Relaxed structures from a DFT study of interstitial O near the interface of amorphous HfO2 on amorphous InGaZnO4

They can include metastable forms and reference structures, such as a clean host or a free molecule. Learned potentials proposed many of the starting structures, and made any amorphous part.

A periodic cell (Ga20Hf40In20O161Zn20, charge +2), relaxed in r2SCAN:
261
Lattice="11 0 0 0 11 0 0 0 26.3517" pbc="T T T"
O 7.883 1.128 0.016
O 6.047 8.414 0.13
O 7.959 3.989 0.203
Zn 6.266 4.945 0.29
In 1.722 9.324 0.259
O 5.166 0.121 0.471
O 4.444 5.698 0.506
Ga 0.783 4.341 0.709
O 3.425 8.237 0.679
O 10.377 5.64 0.928
Zn 5.178 2.055 1.046
In 9.571 2.125 0.982
O 0.18 8.002 1.125
O 7.635 9.811 1.526
Zn 6.972 7.65 1.713
In 4.777 9.598 1.819
O 0.723 10.322 1.848
In 1.84 1.063 1.948
O 1.846 5.365 1.95
O 7.039 5.538 1.945
In 9.701 9.574 1.872
Zn 7.226 0.628 2.043
O 0.628 2.837 1.958
O 3.589 2.172 2.227
Ga 8.941 5.521 2.236
In 3.619 6.633 2.329
O 8.776 7.474 2.323
Ga 0.62 6.756 2.441
O 6.545 2.395 2.457
O 9.22 0.835 2.67
O 9.162 3.692 2.713
O 5.328 7.819 2.839
O 3.158 10.459 2.846
Zn 2.909 3.804 2.913
Zn 6.183 4.163 3.146
O 1.938 7.83 3.126
O 5.821 10.865 3.383
O 4.455 4.879 3.506
O 10.431 5.953 3.642
Ga 1.564 9.618 3.597
Zn 4.212 0.953 3.728
In 0.052 3.875 3.823
Zn 8.139 2.447 3.932
O 10.348 9.305 3.934
O 1.189 0.647 4.107
In 10.169 0.382 4.633
O 1.944 4.03 4.592
O 7.654 6.049 4.628
In 9.138 7.619 4.557
In 5.79 7.251 4.82
Ga 6.812 10.421 4.841
O 3.657 6.849 4.929
O 7.312 8.709 4.969
O 6.73 3.335 5.061
O 8.139 0.725 5.237
O 10.155 2.646 5.216
O 3.713 1.756 5.398
O 2.048 9.455 5.441
In 3.6 4.838 5.58
Ga 7.234 4.862 5.964
In 2.002 0.639 6.102
Zn 5.381 2.188 6.112
Ga 2.981 8.03 6.123
O 5.95 0.109 6.337
O 5.594 5.635 6.352
O 9.91 7.539 6.512
O 10.944 10.75 6.515
O 4.754 8.478 6.705
Zn 0.383 8.81 6.811
Ga 10.608 3.072 6.963
Ga 7.712 0.989 7.107
O 0.057 4.785 7.441
O 8.325 4.903 7.44
O 1.825 7.444 7.408
Ga 4.86 10.149 7.479
O 0.977 1.938 7.612
O 3.256 4.503 7.6
Ga 9.747 6.117 7.619
O 6.436 2.261 7.724
O 3.125 10.727 7.71
O 9.166 2.176 7.779
Zn 5.517 6.981 7.77
Zn 1.72 5.626 8.121
O 8.437 10.601 8.075
In 10.38 0.404 8.456
O 7.184 7.267 8.691
O 0.574 9.543 8.847
In 7.792 3.469 8.953
O 5.729 10.411 9.061
Zn 2.005 2.281 9.168
Ga 4.181 4.53 9.287
O 4.503 6.435 9.301
In 7.562 9.182 9.266
Ga 2.355 9.999 9.259
Zn 5.491 1.407 9.443
O 10.25 6.688 9.355
O 3.922 2.667 9.548
O 6.086 4.465 10.032
O 3.626 8.899 9.986
O 2.383 5.405 10.122
Ga 10.885 8.348 10.097
O 2.139 0.469 10.29
O 7.163 1.944 10.287
O 10.088 0.952 10.418
O 9.002 3.973 10.611
In 6.334 6.579 10.568
Ga 3.14 7.144 10.56
O 9.259 9.056 10.617
Ga 9.625 5.695 10.8
O 1.345 2.761 10.954
Ga 4.921 9.845 11.041
O 1.389 7.912 11.085
O 6.47 8.758 11.094
O 5.045 0.673 11.294
In 8.313 0.636 11.367
Zn 0.64 0.603 11.567
In 3.37 1.843 11.575
O 8.179 6.445 11.637
Zn 6.761 3.335 11.719
Ga 1.701 4.416 11.651
O 10.993 5.212 11.92
O 4.545 6.772 11.919
O 3.506 3.928 12.12
In 9.86 3.22 12.453
In 8.587 8.447 12.573
O 0.259 9.938 12.556
O 4.258 9.469 12.759
O 7.928 2.159 12.887
Ga 4.465 5.223 12.896
Ga 1.049 8.322 12.971
O 8.045 10.493 13.028
O 10.78 1.547 13.199
O 6.194 4.534 13.154
O 2.648 1.001 13.325
O 2.012 6.683 13.443
O 10.386 7.478 13.373
Zn 5.507 8.235 13.407
O 1.187 3.911 13.588
Zn 7.763 5.796 13.725
O 7.199 7.627 13.852
O 9.384 4.595 13.991
Zn 10.284 10.708 13.963
Hf 0.223 5.715 14.129
Zn 3.278 10.313 14.151
Hf 1.436 2.116 14.459
Hf 7.426 0.959 14.616
O 4.254 5.492 14.725
O 1.861 8.852 14.723
O 5.662 2.247 15.057
Hf 2.995 7.116 15.255
O 4.722 8.202 15.254
Hf 5.682 4.224 15.39
O 8.973 10.864 15.386
O 0.681 0.303 15.512
O 8.44 2.348 15.707
O 7.347 5.21 15.694
O 6.094 10.824 15.717
O 2.89 2.599 15.839
O 1.654 5.642 15.823
O 0.1 2.783 15.924
O 10.203 6.009 15.913
O 3.365 10.707 16.06
Hf 9.2 4.253 16.187
Hf 4.533 1.248 16.508
Hf 10.01 1.145 16.559
Hf 5.842 9.023 16.727
Hf 1.323 9.726 16.702
O 7.526 8.052 16.903
O 2.417 7.847 17.123
O 10.82 8.253 17.121
O 5.392 4.269 17.328
Hf 0.613 6.403 17.433
Hf 1.78 3.342 17.467
O 10.903 4.331 17.639
O 10.492 10.595 17.823
O 5.089 7.389 17.863
O 5.865 1.456 18.027
O 8.322 4.603 17.958
Hf 6.768 6.089 18.104
Hf 9.052 8.751 18.109
O 9.343 1.984 18.279
O 3.485 2.26 18.253
O 2.263 10.247 18.349
O 2.134 5.127 18.547
O 5.126 9.901 18.502
O 7.98 10.402 18.555
O 1.04 1.977 18.662
Hf 3.564 8.488 18.987
Hf 5.232 3.208 19.128
O 8.135 7.171 19.159
Hf 9.846 3.783 19.288
O 10.621 6.105 19.315
Hf 9.671 0.43 19.619
Hf 6.323 0.238 19.717
Hf 2.57 0.834 19.657
O 5.868 5.289 19.685
O 1.692 7.754 19.682
O 9.986 8.862 19.975
O 6.857 2.499 20.149
O 4.572 1.259 20.366
Hf 1.416 5.741 20.362
O 8.65 4.788 20.523
O 0.507 0.152 20.607
O 4.302 7.593 20.642
O 3.014 9.915 20.607
O 9.702 2.201 20.729
O 0.442 4.022 20.735
O 4.171 3.825 20.759
O 8.12 0.151 20.918
Hf 9.285 6.716 20.865
Hf 0.813 9.104 21.011
O 2.28 1.972 21.374
O 5.989 9.911 21.434
Hf 4.715 5.713 21.545
Hf 7.561 3.541 21.7
Hf 0.387 2.214 21.844
O 0.198 7.01 21.754
O 7.886 7.788 21.846
O 2.591 5.932 21.979
Hf 4.193 9.227 22.232
Hf 4.132 2.315 22.281
O 6.531 5.184 22.302
Hf 7.9 9.727 22.35
O 2.094 8.697 22.597
O 10.074 9.514 22.568
O 4.027 0.23 22.846
O 9.004 5.653 22.807
O 6.187 2.379 22.854
O 5.074 7.363 23.102
O 8.795 2.857 23.177
O 4.167 4.258 23.167
O 0.596 0.812 23.448
Hf 1.575 6.964 23.417
O 0.469 3.406 23.494
Hf 7.272 6.696 23.575
O 8.518 0.091 23.966
O 7.235 8.752 24.106
Hf 9.814 4.468 24.198
O 3.254 2.152 24.304
Hf 7.399 1.817 24.414
Hf 10.424 10.379 24.351
O 3.957 9.272 24.515
O 6.109 0.267 24.559
O 0.159 6.024 24.599
O 2.966 6.305 24.745
Hf 4.1 0.252 24.875
O 5.892 5.864 24.939
O 0.627 8.643 24.883
Hf 1.15 2.043 25.014
Hf 3.865 4.306 25.092
O 8.066 3.711 25.21
O 8.545 6.402 25.196
Hf 4.579 7.446 25.297
Hf 10.173 7.288 25.846
Hf 7.266 9.987 25.779
O 10.767 0.794 25.917
O 5.395 3.2 25.876
O 10.589 3.354 25.891
O 9.29 9.258 25.884
O 2.14 3.687 25.986
O 2.357 0.389 26.101

A periodic cell (Ga20Hf40In20O161Zn20, charge +2), relaxed in r2SCAN:
261
Lattice="11 0 0 0 11 0 0 0 26.3517" pbc="T T T"
O 7.84 0.99 0.064
Zn 6.619 5.437 0.09
O 6.086 8.283 0.124
In 1.758 9.318 0.184
O 5.25 10.989 0.442
O 4.559 5.551 0.491
Ga 0.921 4.314 0.703
O 3.45 8.212 0.662
In 9.605 2.098 0.939
O 10.431 5.586 0.925
Zn 5.228 1.98 1.014
O 0.27 7.946 1.084
O 7.626 9.738 1.578
Zn 7.073 7.697 1.778
In 4.8 9.55 1.83
O 0.788 10.276 1.821
In 1.897 1.033 1.923
O 1.929 5.346 1.935
O 7.221 5.514 1.861
In 9.749 9.578 1.857
Zn 7.26 0.586 2.035
O 0.736 2.823 1.965
O 3.669 2.13 2.218
In 3.706 6.573 2.248
O 6.628 2.404 2.335
Ga 9.058 5.491 2.277
O 8.897 7.48 2.311
Ga 0.705 6.738 2.433
O 9.268 0.78 2.628
O 9.24 3.639 2.711
O 5.38 7.776 2.829
Zn 3.002 3.762 2.913
O 3.208 10.435 2.855
Zn 6.242 4.177 2.964
O 2.022 7.799 3.12
O 5.869 10.879 3.378
O 4.545 4.868 3.48
O 10.517 5.918 3.637
Ga 1.61 9.581 3.583
Zn 4.238 0.922 3.74
In 0.135 3.823 3.814
Zn 8.179 2.442 3.907
O 10.419 9.291 3.924
O 1.237 0.626 4.091
In 9.202 7.61 4.547
In 10.219 0.368 4.618
O 2.028 4.007 4.577
O 7.721 6.029 4.592
In 5.835 7.219 4.815
Ga 6.862 10.404 4.83
O 3.714 6.82 4.945
O 7.357 8.687 4.929
O 6.771 3.301 5.018
O 8.186 0.713 5.216
O 10.22 2.619 5.216
O 3.754 1.73 5.406
O 2.092 9.43 5.434
In 3.674 4.815 5.573
Ga 7.292 4.825 5.914
In 2.037 0.615 6.096
Zn 5.435 2.172 6.084
Ga 3.028 8.008 6.122
O 5.998 0.087 6.327
O 5.662 5.606 6.34
O 9.956 7.521 6.502
O 10.984 10.732 6.506
O 4.804 8.462 6.704
Zn 0.43 8.794 6.805
Ga 10.649 3.053 6.964
Ga 7.752 0.974 7.094
O 0.098 4.766 7.435
O 8.365 4.881 7.412
O 1.868 7.433 7.41
Ga 4.9 10.136 7.473
O 1.013 1.915 7.614
O 3.304 4.492 7.593
Ga 9.784 6.095 7.605
O 6.473 2.244 7.713
O 3.163 10.709 7.707
O 9.2 2.16 7.773
Zn 5.562 6.952 7.761
Zn 1.763 5.61 8.105
O 8.472 10.578 8.054
In 10.411 0.384 8.45
O 7.216 7.257 8.697
O 0.606 9.527 8.843
In 7.818 3.459 8.941
O 5.762 10.405 9.057
Zn 2.037 2.264 9.168
Ga 4.214 4.518 9.283
O 4.531 6.425 9.293
O 10.272 6.674 9.345
In 7.592 9.177 9.265
Ga 2.387 9.989 9.255
Zn 5.519 1.396 9.44
O 3.951 2.655 9.552
O 6.113 4.457 10.027
O 3.655 8.889 9.987
O 2.405 5.396 10.116
Ga 10.911 8.331 10.089
O 2.164 0.454 10.292
O 7.188 1.938 10.288
O 10.106 0.928 10.413
O 9.024 3.965 10.602
In 6.351 6.577 10.568
Ga 3.159 7.135 10.551
O 9.287 9.038 10.616
Ga 9.64 5.689 10.79
O 1.366 2.747 10.95
Ga 4.944 9.836 11.046
O 1.408 7.904 11.091
O 6.5 8.76 11.097
O 5.07 0.664 11.293
In 8.335 0.637 11.381
Zn 0.657 0.588 11.564
In 3.391 1.831 11.58
Ga 1.713 4.405 11.64
O 8.195 6.433 11.635
Zn 6.773 3.33 11.715
O 0.007 5.208 11.915
O 4.556 6.769 11.913
O 3.518 3.92 12.119
In 9.873 3.224 12.454
In 8.598 8.442 12.569
O 0.279 9.942 12.581
O 4.273 9.469 12.763
O 7.94 2.161 12.899
Ga 4.471 5.223 12.89
Ga 1.054 8.319 12.976
O 6.2 4.533 13.149
O 8.108 10.496 13.054
O 10.789 1.545 13.19
O 2.664 0.994 13.332
O 10.394 7.47 13.371
Zn 5.511 8.231 13.421
O 2.014 6.684 13.464
O 1.196 3.908 13.577
Zn 7.771 5.792 13.709
O 7.206 7.622 13.844
O 9.389 4.593 13.993
Zn 10.273 10.719 13.97
Hf 0.226 5.705 14.132
Zn 3.284 10.3 14.161
Hf 1.437 2.112 14.449
Hf 7.453 0.975 14.645
O 4.253 5.496 14.719
O 1.857 8.851 14.742
O 5.681 2.261 15.054
Hf 2.987 7.103 15.273
O 4.705 8.206 15.255
Hf 5.686 4.237 15.384
O 9.003 10.906 15.427
O 0.688 0.318 15.541
O 7.345 5.226 15.685
O 6.107 10.837 15.717
O 8.453 2.367 15.751
O 2.893 2.618 15.817
O 1.644 5.618 15.846
O 0.112 2.817 15.908
O 10.2 6.022 15.912
O 3.394 10.704 16.069
Hf 9.182 4.282 16.199
Hf 4.52 1.276 16.488
Hf 10.042 1.183 16.615
Hf 5.796 9.054 16.733
Hf 1.28 9.708 16.699
O 7.481 8.085 16.919
O 2.379 7.834 17.13
O 10.785 8.259 17.135
O 5.382 4.284 17.32
Hf 1.754 3.366 17.431
Hf 0.586 6.404 17.451
O 10.856 4.33 17.658
O 5.04 7.403 17.857
O 10.428 10.596 17.862
O 5.824 1.462 18.023
O 8.286 4.637 17.974
Hf 6.731 6.121 18.117
Hf 9.017 8.773 18.124
O 3.455 2.3 18.237
O 9.323 2.009 18.34
O 2.229 10.219 18.337
O 1.018 1.907 18.52
O 2.091 5.145 18.55
O 5.085 9.902 18.526
O 7.934 10.417 18.597
Hf 3.515 8.482 18.984
Hf 5.196 3.23 19.117
O 8.098 7.186 19.169
Hf 9.775 3.835 19.323
O 10.569 6.095 19.334
Hf 2.521 0.842 19.601
Hf 6.263 0.244 19.734
Hf 9.583 0.453 19.654
O 5.815 5.316 19.681
O 1.641 7.752 19.683
O 9.952 8.838 19.988
O 6.809 2.509 20.14
O 4.516 1.273 20.332
Hf 1.375 5.737 20.377
O 0.423 0.174 20.598
O 8.603 4.818 20.598
O 4.242 7.592 20.639
O 2.932 9.926 20.611
O 4.107 3.857 20.737
O 0.427 3.987 20.678
O 9.577 2.254 20.839
Hf 9.251 6.756 20.893
O 8.044 0.17 20.957
Hf 0.771 9.111 21.017
O 2.223 1.972 21.288
O 5.917 9.918 21.444
Hf 4.668 5.721 21.541
Hf 7.519 3.491 21.734
Hf 0.345 2.202 21.832
O 0.169 7.011 21.76
O 7.817 7.823 21.836
O 2.547 5.921 21.998
Hf 4.064 2.336 22.223
Hf 4.122 9.236 22.238
O 6.497 5.177 22.283
Hf 7.836 9.776 22.418
O 2.046 8.687 22.61
O 9.993 9.508 22.57
O 4.038 0.246 22.813
O 6.103 2.344 22.811
O 8.997 5.726 22.898
O 5.021 7.406 23.068
O 4.141 4.25 23.193
O 0.499 0.793 23.423
O 8.541 2.994 23.43
Hf 1.521 6.952 23.447
O 0.317 3.386 23.466
Hf 7.271 6.693 23.524
O 8.483 0.089 24.027
O 2.997 2.036 24.04
O 7.254 8.688 24.138
Hf 9.728 4.432 24.352
Hf 10.351 10.378 24.361
O 6.116 0.14 24.463
O 3.929 9.34 24.526
Hf 7.139 1.896 24.574
O 0.092 6.025 24.623
O 5.79 5.874 24.794
O 2.951 6.334 24.767
Hf 4.128 0.409 24.86
O 0.583 8.615 24.879
Hf 1.137 2.025 24.963
Hf 3.991 4.338 25.141
Hf 4.54 7.53 25.244
O 8.43 6.257 25.334
O 5.06 2.479 25.495
O 7.14 3.633 25.794
Hf 7.228 9.957 25.794
O 10.76 0.765 25.927
O 10.791 3.35 25.9
Hf 10.136 7.259 25.903
O 9.269 9.209 25.938
O 2.288 3.649 25.953
O 8.557 3.596 25.983
O 2.392 0.421 26.107

A periodic cell (Ga20Hf40In20O161Zn20, charge +2), relaxed in r2SCAN:
261
Lattice="11 0 0 0 11 0 0 0 26.3517" pbc="T T T"
O 7.84 0.996 0.047
O 6.043 8.419 0.127
In 1.702 9.345 0.232
O 4.326 5.787 0.435
O 5.178 0.117 0.457
Ga 0.909 4.376 0.727
O 3.415 8.299 0.667
In 9.475 2.175 0.827
O 10.428 5.64 0.881
Zn 5.229 2.051 0.975
O 0.139 8.023 1.138
O 7.47 5.228 1.294
O 7.661 9.771 1.567
Zn 6.967 7.79 1.749
In 4.735 9.633 1.813
In 9.738 9.637 1.838
O 0.76 10.354 1.846
In 1.905 1.093 1.923
Zn 7.252 0.597 2.05
O 1.874 5.454 1.973
O 0.885 2.951 2.069
O 6.353 5.476 2.058
O 3.706 2.202 2.24
O 6.702 2.445 2.303
Ga 9.125 5.566 2.272
In 3.655 6.639 2.285
O 8.707 7.402 2.364
Ga 0.686 6.841 2.471
O 9.247 0.908 2.623
O 9.248 3.719 2.649
Zn 2.811 3.771 2.946
O 5.299 7.876 2.856
O 3.175 10.521 2.875
O 1.997 7.913 3.119
Zn 5.887 3.865 3.205
O 5.844 10.92 3.374
O 4.353 4.848 3.577
Ga 1.588 9.676 3.609
O 10.506 5.997 3.656
Zn 4.222 0.971 3.762
Zn 8.204 2.478 3.876
In 0.068 3.884 3.853
O 10.316 9.321 3.906
O 1.187 0.66 4.116
In 10.165 0.389 4.619
O 7.671 6.022 4.594
In 9.116 7.64 4.561
O 1.918 4.022 4.679
In 5.782 7.221 4.81
Ga 6.807 10.421 4.839
O 3.652 6.861 4.949
O 6.72 3.273 5.022
O 7.282 8.698 4.962
O 8.144 0.708 5.226
O 10.106 2.669 5.211
O 3.699 1.77 5.417
O 2.053 9.475 5.454
In 3.556 4.865 5.632
Ga 7.23 4.822 5.911
In 1.991 0.645 6.12
Ga 2.983 8.048 6.14
Zn 5.356 2.164 6.157
O 5.94 0.101 6.334
O 5.6 5.608 6.336
O 9.891 7.548 6.509
O 10.934 10.754 6.51
O 4.757 8.468 6.73
Zn 0.373 8.813 6.82
Ga 10.59 3.083 6.964
Ga 7.719 0.986 7.097
O 0.035 4.795 7.441
O 8.309 4.886 7.404
O 1.81 7.447 7.404
Ga 4.862 10.141 7.493
O 0.964 1.95 7.61
O 3.229 4.513 7.638
Ga 9.713 6.121 7.613
O 6.444 2.257 7.72
O 3.129 10.732 7.719
O 9.16 2.174 7.778
Zn 5.536 6.955 7.765
O 8.436 10.594 8.065
Zn 1.69 5.64 8.15
In 10.374 0.405 8.457
O 7.201 7.254 8.689
O 0.573 9.548 8.846
In 7.782 3.476 8.95
O 5.737 10.415 9.065
Zn 1.996 2.297 9.168
Ga 4.169 4.538 9.313
O 4.507 6.441 9.302
O 10.249 6.69 9.346
In 7.561 9.178 9.263
Ga 2.354 10.006 9.267
Zn 5.486 1.406 9.453
O 3.918 2.669 9.55
O 6.08 4.468 10.04
O 3.626 8.907 9.992
O 2.38 5.417 10.137
Ga 10.882 8.352 10.095
O 2.126 0.479 10.288
O 7.159 1.952 10.286
O 10.08 0.952 10.418
O 9.007 3.978 10.596
In 6.332 6.583 10.573
Ga 3.143 7.154 10.57
O 9.255 9.054 10.614
Ga 9.623 5.7 10.796
O 1.338 2.773 10.953
O 1.385 7.919 11.084
O 6.471 8.757 11.089
Ga 4.922 9.846 11.055
O 5.04 0.674 11.302
In 8.303 0.641 11.366
Zn 0.631 0.605 11.569
In 3.363 1.844 11.574
O 8.179 6.445 11.637
Zn 6.749 3.335 11.721
Ga 1.696 4.422 11.663
O 10.985 5.215 11.923
O 4.544 6.771 11.922
O 3.507 3.929 12.117
In 9.851 3.225 12.448
In 8.581 8.449 12.571
O 0.248 9.937 12.555
O 4.253 9.459 12.764
O 7.92 2.163 12.886
Ga 4.463 5.224 12.899
Ga 1.042 8.322 12.972
O 8.037 10.495 13.025
O 10.768 1.551 13.195
O 6.193 4.536 13.161
O 2.632 0.999 13.319
O 2.005 6.679 13.439
O 10.379 7.479 13.377
Zn 5.504 8.234 13.425
O 1.183 3.913 13.589
Zn 7.763 5.797 13.735
O 7.199 7.627 13.854
O 9.377 4.593 13.995
Zn 10.272 10.71 13.96
Hf 0.213 5.716 14.132
Zn 3.27 10.313 14.146
Hf 1.424 2.114 14.458
Hf 7.415 0.958 14.615
O 4.248 5.489 14.728
O 1.855 8.85 14.72
O 5.652 2.245 15.054
Hf 2.989 7.115 15.252
O 4.717 8.197 15.266
Hf 5.678 4.222 15.392
O 8.961 10.863 15.383
O 0.67 0.303 15.507
O 8.427 2.346 15.71
O 7.342 5.21 15.708
O 6.083 10.819 15.712
O 2.879 2.595 15.835
O 1.646 5.644 15.822
O 0.087 2.782 15.921
O 10.195 6.005 15.919
O 3.35 10.707 16.053
Hf 9.196 4.248 16.196
Hf 4.522 1.244 16.503
Hf 9.999 1.142 16.558
Hf 5.843 9.019 16.731
Hf 1.318 9.727 16.699
O 7.524 8.041 16.905
O 2.414 7.846 17.12
O 10.817 8.251 17.119
O 5.382 4.265 17.329
Hf 0.61 6.402 17.435
Hf 1.773 3.338 17.466
O 10.899 4.326 17.643
O 10.489 10.592 17.818
O 5.09 7.383 17.869
O 5.855 1.451 18.019
O 8.32 4.593 17.971
Hf 6.769 6.085 18.104
Hf 9.05 8.745 18.11
O 3.475 2.256 18.25
O 9.34 1.979 18.281
O 2.258 10.246 18.346
O 2.132 5.121 18.545
O 5.119 9.897 18.498
O 7.974 10.395 18.549
O 1.032 1.975 18.663
Hf 3.559 8.482 18.98
Hf 5.222 3.2 19.123
O 8.137 7.163 19.162
Hf 9.85 3.773 19.295
O 10.616 6.098 19.316
Hf 9.675 0.422 19.618
Hf 6.317 0.234 19.712
Hf 2.561 0.83 19.66
O 5.871 5.278 19.687
O 1.686 7.747 19.672
O 9.988 8.869 19.97
O 6.849 2.484 20.136
O 4.564 1.256 20.36
Hf 1.411 5.735 20.359
O 8.66 4.783 20.543
O 0.511 0.149 20.606
O 4.29 7.586 20.637
O 3.002 9.904 20.602
O 9.709 2.19 20.732
O 0.442 4.016 20.741
O 4.17 3.822 20.762
O 8.116 0.154 20.909
Hf 9.287 6.71 20.871
Hf 0.818 9.099 21.005
O 2.276 1.975 21.376
O 5.987 9.908 21.428
Hf 4.698 5.712 21.546
Hf 7.534 3.536 21.685
O 0.189 7.01 21.744
O 7.89 7.803 21.834
Hf 0.385 2.211 21.857
O 2.579 5.926 21.976
Hf 4.187 9.218 22.227
Hf 4.13 2.315 22.282
O 6.523 5.191 22.293
Hf 7.897 9.752 22.352
O 2.084 8.683 22.597
O 10.062 9.524 22.563
O 4.029 0.219 22.825
O 8.992 5.654 22.85
O 6.184 2.391 22.863
O 5.09 7.374 23.093
O 8.759 2.884 23.16
O 4.163 4.267 23.173
Hf 1.545 6.95 23.416
O 0.623 0.797 23.456
O 0.432 3.378 23.524
Hf 7.269 6.718 23.531
O 8.526 0.121 23.967
O 7.266 8.745 24.104
O 3.268 2.131 24.285
Hf 9.748 4.393 24.28
Hf 10.416 10.392 24.341
O 6.121 0.253 24.535
Hf 7.394 1.87 24.453
O 3.945 9.27 24.506
O 0.119 6.013 24.589
O 2.967 6.312 24.705
Hf 4.12 0.247 24.846
O 5.865 5.843 24.895
O 0.61 8.628 24.887
Hf 1.203 2.052 25.015
Hf 3.963 4.339 25.114
O 8.504 6.3 25.225
Hf 4.572 7.447 25.312
O 8.318 3.457 25.529
O 5.537 3.095 25.721
Hf 10.152 7.262 25.843
Hf 7.26 9.988 25.773
O 10.758 0.811 25.907
Zn 6.858 4.614 25.946
O 9.282 9.245 25.886
O 10.774 3.358 25.962
O 2.271 3.682 26.015
O 2.376 0.41 26.113
